First-principles data

r2SCAN predicts that La2Pd3Ga4Al (P-4m2) has an interband ε2 at 3 eV of 8.3 and an interband ε2 at 5 eV of 7.2. r2SCAN gives HfCu6Al6 (Immm) an interband ε2 at 3 eV of 17 and an interband ε2 at 5 eV of 8.0. r2SCAN predicts that Sc4RuPd2In (R-3m) has an interband ε2 at 0.5 eV of 93, an interband ε2 at 0.75 eV of 37, an interband ε2 at 1 eV of 21, an interband ε2 at 1.25 eV of 11, an interband ε2 at 1.5 eV of 8.2 and an interband ε2 at 2 eV of 10. r2SCAN predicts that Zr2Pt2Ge (P4/mbm) has an interband ε2 at 3 eV of 19 and an interband ε2 at 5 eV of 9.8. r2SCAN gives CaZnAl (R-3m) an interband ε2 at 3 eV of 9.3 and an interband ε2 at 5 eV of 5.3. r2SCAN gives V2CrCo (P4/mmm) an interband ε2 at 3 eV of 33 and an interband ε2 at 5 eV of 9.0. r2SCAN predicts that La12ScAl3 (P4/mmm) has an interband ε2 at 3 eV of 8.6 and an interband ε2 at 5 eV of 5.8. r2SCAN predicts that Ca2ZrIr4Ga3 (P-4m2) has an interband ε2 at 0.5 eV of 56, an interband ε2 at 0.75 eV of 28, an interband ε2 at 1 eV of 21, an interband ε2 at 1.25 eV of 21, an interband ε2 at 1.5 eV of 23 and an interband ε2 at 2 eV of 19. r2SCAN predicts that Mg2PtZn (I-4m2) has an interband ε2 at 0.5 eV of 19, an interband ε2 at 0.75 eV of 16, an interband ε2 at 1 eV of 20, an interband ε2 at 1.25 eV of 16, an interband ε2 at 1.5 eV of 21 and an interband ε2 at 2 eV of 24. r2SCAN gives Hf2Ru5GeB2 (P4/mbm) an interband ε2 at 0.5 eV of 36, an interband ε2 at 0.75 eV of 27, an interband ε2 at 1 eV of 17, an interband ε2 at 1.25 eV of 11, an interband ε2 at 1.5 eV of 13 and an interband ε2 at 2 eV of 17. r2SCAN gives Ca2Cu3Ga5 (P-4m2) an interband ε2 at 0.5 eV of 31, an interband ε2 at 0.75 eV of 35, an interband ε2 at 1 eV of 43, an interband ε2 at 1.25 eV of 38, an interband ε2 at 1.5 eV of 26 and an interband ε2 at 2 eV of 25. r2SCAN predicts that Ca3Co8B6 (Fmmm) has an interband ε2 at 0.5 eV of 34, an interband ε2 at 0.75 eV of 31, an interband ε2 at 1 eV of 32, an interband ε2 at 1.25 eV of 25, an interband ε2 at 1.5 eV of 22 and an interband ε2 at 2 eV of 17. r2SCAN gives ScIrAu2 (P4/mmm) an interband ε2 at 0.5 eV of 4.6, an interband ε2 at 0.75 eV of 7.1, an interband ε2 at 1 eV of 17, an interband ε2 at 1.25 eV of 26, an interband ε2 at 1.5 eV of 38 and an interband ε2 at 2 eV of 46. r2SCAN gives W3Rh5 (Cmmm) an interband ε2 at 0.5 eV of 93, an interband ε2 at 0.75 eV of 70, an interband ε2 at 1 eV of 71, an interband ε2 at 1.25 eV of 64, an interband ε2 at 1.5 eV of 56 and an interband ε2 at 2 eV of 41. r2SCAN gives CaInGa6 (Pmm2) an interband ε2 at 3 eV of 15 and an interband ε2 at 5 eV of 3.3. r²SCAN+rVV10 predicts that La4HfAs5 (I4) has an interband ε2 at 0.5 eV of 7.5, an interband ε2 at 0.75 eV of 2.5, an interband ε2 at 1 eV of 0.95, an interband ε2 at 1.25 eV of 2.1, an interband ε2 at 1.5 eV of 6.8 and an interband ε2 at 2 eV of 9.7.